{"formula": "Sr3Zn4Sn4", "sg": "Immm, no. 71", "xc": "DFT-r2SCAN", "mean Sr Bader volume [Å^3]": 21.0, "mean Zn Bader volume [Å^3]": 22.0, "mean Sn Bader volume [Å^3]": 35.0}
{"formula": "SrAcCoO4", "sg": "Ama2, no. 40", "xc": "r2SCAN+U", "mean Sr Bader volume [Å^3]": 16.0, "mean Co Bader volume [Å^3]": 7.5, "mean Ac Bader volume [Å^3]": 20.6, "mean O Bader volume [Å^3]": 13.0}
{"formula": "Y6C3TeS2", "sg": "C2/m, no. 12", "xc": "DFT-r2SCAN", "mean Y Bader volume [Å^3]": 14.6, "mean C Bader volume [Å^3]": 21.7, "mean Te Bader volume [Å^3]": 34.4, "mean S Bader volume [Å^3]": 27.9}
{"formula": "KCoNpS3", "sg": "P21/m", "xc": "DFT-r2SCAN", "mean K Bader volume [Å^3]": 21.3, "mean Co Bader volume [Å^3]": 12.9, "mean Np Bader volume [Å^3]": 19.5, "mean S Bader volume [Å^3]": 30.7}
{"formula": "La2Ag5Zn5", "sg": "Pmmm, no. 47", "xc": "DFT-r2SCAN", "mean La Bader volume [Å^3]": 23.3, "mean Ag Bader volume [Å^3]": 20.2, "mean Zn Bader volume [Å^3]": 17.3}
{"formula": "La2Ir4Ga3Al", "sg": "P-4m2, no. 115", "xc": "DFT-r2SCAN", "mean La Bader volume [Å^3]": 20.5, "mean Ir Bader volume [Å^3]": 25.1, "mean Ga Bader volume [Å^3]": 13.4, "mean Al Bader volume [Å^3]": 7.3}
{"formula": "monoclinic zinc chloride", "xc": "r2SCAN+rVV10", "mean Zn Bader volume [Å^3]": 12.3, "mean Cl Bader volume [Å^3]": 29.7}
{"formula": "C10H17NO3S", "sg": "P-1, no. 2", "xc": "r2SCAN+rVV10", "mean C Bader volume [Å^3]": 10.0, "mean H Bader volume [Å^3]": 5.7, "mean O Bader volume [Å^3]": 17.0, "mean N Bader volume [Å^3]": 12.8, "mean S Bader volume [Å^3]": 5.0}